Calculated properties

Within MACE-MPA-0 (machine-learned potential), 4H-ZnS (P63mc) is found to have a ΔHf of -0.81 eV per atom. Experiment gives ZnS (phase not stated) a formation enthalpy of -205.98 kJ/mol (298.15 K).